Calculated properties

At the HSE03+SOC level, the (110) face of TaNiAl2 (P4/mmm, no. 123) (4.0 Å film) shows a DOS within ~0.2 eV of EF of 0.322 states/eV per atom.